First-principles data

| formula | case | functional | remark | result |
|---|---|---|---|---|
| step H₂O* + F* → HF* + OH* on Rh(111) with a preadsorbed F coverage of 11.9 nm⁻² | slab area 1.01 × 10⁻¹⁴ cm² per cell | harmonic transition-state theory on rev-vdW-DF2 | this method missed its lab check on clean surfaces' barriers; an adsorbed state may be short-lived; the barrier may be too low, as DFT didn't follow the whole path | log₁₀(k_−1/s⁻¹), reverse step, per site with θ = 1 for each reacting adsorbate, T = 300 °C 2.9 |
| reaction Mo(C6H6)(CO)3* → Mo(cyclo[CCHCHCHCHCH])(CO)3* + H* on Mo(110) | - | harmonic transition-state theory on RPBE//rev-vdW-DF2 | an adsorbate's ring lies on the surface, and has nearly left its metal; it probably has a faster way to split | log₁₀(k_−1/s⁻¹), reverse step, per site with θ = 1 for each reacting adsorbate, T = 300 °C 3.1 |
| dissociation of adsorbed SiH₃Cl into SiH₂Cl* and H* on the Ni/Si-terminated (111) surface of NiSi at a Cp precoverage of 1.9 nm⁻² | slab area 1.54 × 10⁻¹⁴ cm² per cell | harmonic transition-state theory on optB88-vdW//rev-vdW-DF2 | the same calculation in rev-vdW-DF2 missed its lab check on clean surfaces' barriers; the surface itself rearranges | log₁₀(k_−1/s⁻¹), reverse step, per site with θ = 1 for each reacting adsorbate, T = 300 °C -1.8; log10(reaction probability per collision from the gas) at 300 °C, site blocking by the layer ignored -2.0 |
| reaction Ir(C2H4)2(Cp)* → Ir(cyclo[CCHCHCHCH])(C2H4)2* + H* on Ir(100) | - | harmonic transition-state theory on rev-vdW-DF2 | this method missed its lab check on barriers; an adsorbate's ring lies on the surface, and has nearly left its metal | log₁₀(k_−1/s⁻¹), reverse step, per site with θ = 1 for each reacting adsorbate, T = 300 °C -22.3 |
| surface reaction Si₂H₆_ads → SiH₃SiH₂_ads + H_ads on Ru(101̄5) with 8.9 × 10¹⁴ cm⁻² of preadsorbed O | slab area 1.35 × 10⁻¹⁴ cm² per cell | harmonic transition-state theory on RPBE//rev-vdW-DF2 | the layer rearranges into a higher form than its reference, and a lower one may exist; an adsorbate has partly split; an adsorbed state may be short-lived; the search may have missed a lower arrangement of the layer; the barrier may be too low, as DFT didn't follow the whole path | log₁₀(k_−1/s⁻¹), reverse step, per site with θ = 1 for each reacting adsorbate, T = 300 °C 7.6 |